First-principles data

We ran PET-OMAD-S (machine-learned potential) on MgCo6Ge6 (P6/mmm) (+3% biaxial strain in the (0001) plane, other dimensions held) and found that its strain-induced change in total energy is 24.77 meV atom⁻¹ and its mean in-plane stress σ∥ (positive = tensile) is 9.751 GPa. When Y3ScSi6N8O6 (Cm) (ε_[100] = -0.5%, uniaxial) is calculated with SevenNet-0 (machine-learned potential), the strain-induced change in total energy is 0.231 meV atom⁻¹ and the uniaxial stress σ (positive in tension) is -1.221 GPa. When Ge9Si (R3m) (+1% uniaxial strain along [11-20]) is calculated with Tersoff (force field), the strain-induced change in total energy is 0.971 meV atom⁻¹ and the uniaxial stress σ (positive in tension) is 1.413 GPa. When MgCdZn2O4 (Amm2) (ε_[010] = +1.6%, uniaxial) is calculated with PET-OMat-S (machine-learned potential), the strain-induced change in total energy is 1.086 meV atom⁻¹ and the uniaxial stress σ (positive in tension) is 1.553 GPa. We ran PBEsol+U on tetragonal perovskite BaTiO3 (-1% isotropic strain within the (001) plane) and found that its strain-induced change in total energy is 2.654 meV atom⁻¹ and its mean in-plane stress σ∥ (positive = tensile) is -3.151 GPa. We ran MS2 on CsCl (Pm-3m) (-4.5% biaxial strain in the (110) plane) and found that its strain-induced change in total energy is 21.07 meV atom⁻¹ and its mean in-plane stress σ∥ (positive = tensile) is -2.197 GPa. When willemite-II Si3N4 (ε_[111] = -1.5%, uniaxial) is calculated with PET-OMat-S+D3(BJ) (machine-learned potential), the strain-induced change in total energy is 3.498 meV atom⁻¹ and the uniaxial stress σ (positive in tension) is -7.770 GPa. When Hg2ZnTe3 (Imm2) (-2.25% uniaxial strain along [100]) is calculated with DFT (PBE), the strain-induced change in total energy is 2.349 meV atom⁻¹ and the uniaxial stress σ (positive in tension) is -0.962 GPa. When In2Al4NP5 (Cm) (ε_[100] = -0.75%, uniaxial) is calculated with DFT (r2SCAN), the strain-induced change in total energy is 0.488 meV atom⁻¹ and the uniaxial stress σ (positive in tension) is -0.984 GPa. We ran DFT (PBEsol) on Ca3Pb (Pm-3m) (+2% biaxial strain in the (110) plane) and found that its strain-induced change in total energy is 5.160 meV atom⁻¹ and its mean in-plane stress σ∥ (positive = tensile) is 1.356 GPa. When Cd2InVO6 (C2/m) (-2% uniaxial strain along [001]) is calculated with DFT (PBEsol), the strain-induced change in total energy is 3.434 meV atom⁻¹ and the uniaxial stress σ (positive in tension) is -4.569 GPa. When InGaSb2 (P3m1) (-3.6% uniaxial strain along [11-20]) is calculated with MACE-MPA-0 (machine-learned potential), the strain-induced change in total energy is 7.928 meV atom⁻¹ and the uniaxial stress σ (positive in tension) is -2.139 GPa. When CSi5N8 (I-4) (ε_[001] = -0.5%, uniaxial) is calculated with DFT (PBEsol), the strain-induced change in total energy is 0.201 meV atom⁻¹ and the uniaxial stress σ (positive in tension) is -1.398 GPa. We ran PBE+D3(BJ) on 3R-GaSe (+1.6% isotropic strain within the (0001) plane) and found that its strain-induced change in total energy is 3.844 meV atom⁻¹ and its mean in-plane stress σ∥ (positive = tensile) is 1.654 GPa. We ran DFT (PBE) on Zn2SeTe (P-4m2) (ε_[110] = +1%, uniaxial) and found that its strain-induced change in total energy is 0.314 meV atom⁻¹ and its uniaxial stress σ (positive in tension) is 0.440 GPa. We ran PET-OMat-S (machine-learned potential) on zinc-blende GaN (+1.2% isotropic strain within the (110) plane) and found that its strain-induced change in total energy is 3.959 meV atom⁻¹ and its mean in-plane stress σ∥ (positive = tensile) is 4.389 GPa. We ran CHGNet 0.3.0 (machine-learned potential) on CoNi3Al4 (R-3m) (+1.5% isotropic strain within the (0001) plane) and found that its strain-induced change in total energy is 4.216 meV atom⁻¹ and its mean in-plane stress σ∥ (positive = tensile) is 3.761 GPa. When Cd5Al3 (Amm2) (-1.5% isotropic strain within the (001) plane) is calculated with PET-OMat-S (machine-learned potential) (remark: doubtful), the strain-induced change in total energy is 2.784 meV atom⁻¹ and the mean in-plane stress σ∥ (positive = tensile) is -1.357 GPa. When BaSrTiSnO6 (F-43m) (-1.5% isotropic strain within the (001) plane) is calculated with PET-MAD-S 1.6 (machine-learned potential), the strain-induced change in total energy is 6.654 meV atom⁻¹ and the mean in-plane stress σ∥ (positive = tensile) is -5.606 GPa. When Ge15Si (Pm) (ε_[010] = -4.5%, uniaxial) is calculated with GFN1-xTB (tight binding), the strain-induced change in total energy is 15.37 meV atom⁻¹ and the uniaxial stress σ (positive in tension) is -4.417 GPa. When zinc-blende ZnSe (F-43m) (+2% biaxial strain in the (001) plane, other dimensions held) is calculated with RPBE, the strain-induced change in total energy is 6.524 meV atom⁻¹ and the mean in-plane stress σ∥ (positive = tensile) is 1.986 GPa. When Mg4ZnCdO6 (Pm) (-0.5% isotropic strain within the (001) plane) is calculated with MACE-MPA-0 (machine-learned potential), the strain-induced change in total energy is 0.506 meV atom⁻¹ and the mean in-plane stress σ∥ (positive = tensile) is -1.575 GPa. When monoclinic Ga2O3 ([001], [010] shear strain component = +2.25%) is calculated with PET-OMat-S (machine-learned potential), the strain-induced change in total energy is 0.737 meV atom⁻¹ and the shear stress σs is 0.922 GPa. When CsRbPtI6 (F-43m) (-0.8% isotropic strain within the (111) plane) is calculated with DFT (r2SCAN), the strain-induced change in total energy is 0.471 meV atom⁻¹ and the mean in-plane stress σ∥ (positive = tensile) is -0.207 GPa. We ran PBE+D3(BJ) on MgZnO2 (P3m1) (-1% uniaxial strain along [0001]) and found that its strain-induced change in total energy is 0.471 meV atom⁻¹ and its uniaxial stress σ (positive in tension) is -1.026 GPa. When AgInBi (Imm2) (+2% uniaxial strain along [010]) is calculated with PBE+D3(BJ) (remark: doubtful), the strain-induced change in total energy is 0.855 meV atom⁻¹. We ran MACE-MPA-0+D3(BJ) (machine-learned potential) on MgScGaO4 (R3m) (-0.5% uniaxial strain along [0001]) and found that its strain-induced change in total energy is 0.153 meV atom⁻¹ and its uniaxial stress σ (positive in tension) is -0.875 GPa. We ran DFT (PBE) on Co5Cu (P-3m1) (+1.6% isotropic strain within the (0001) plane) (remark: doubtful) and found that its strain-induced change in total energy is 7.198 meV atom⁻¹. We ran MACE-MPA-0 (machine-learned potential) on HfCo6Ge4Si2 (P-6m2) (-2% isotropic strain within the (11-20) plane) and found that its strain-induced change in total energy is 13.55 meV atom⁻¹ and its mean in-plane stress σ∥ (positive = tensile) is -8.721 GPa. We ran PET-OMat-S (machine-learned potential) on Ge3Si3N8 (P-6) (ε_[0001] = -0.5%, uniaxial) and found that its strain-induced change in total energy is 0.375 meV atom⁻¹ and its uniaxial stress σ (positive in tension) is -2.076 GPa. When GaInAsSb (R3m) (ε_[0001] = +1.5%, uniaxial) is calculated with PBEsol+D3(BJ), the strain-induced change in total energy is 1.710 meV atom⁻¹ and the uniaxial stress σ (positive in tension) is 1.459 GPa. We ran PET-OMat-S (machine-learned potential) on HfTaNb2N4 (Pmm2) (-1% isotropic strain within the (001) plane) and found that its strain-induced change in total energy is 4.330 meV atom⁻¹ and its mean in-plane stress σ∥ (positive = tensile) is -6.351 GPa.